{"compound": "the reaction Ru(tmm)(CO)3* + O* → Ru(CO)3* + CH2C(CH2)CH2O* on Ru(0001) precovered with 5.0 O per nm²", "system": "1.59 nm² cell, tmm: trimethylenemethane", "method": "rev-vdW-DF2", "remark": "the barrier may be too low, as DFT didn't follow the whole path; DFT didn't follow the whole path; the saddle is mainly another motion than the bond's breaking", "length of the breaking Ru-C bond in the transition state [Å]": 2.35, "C···O distance in the TS geometry (bond making) [Å]": 1.45, "ν_imag of the transition state (magnitude, slab frozen) [1/cm]": 106, "net adsorbate charge at the transition state from Bader analysis [e]": -1.49, "ΔZPE‡ (forward) [eV]": -0.01}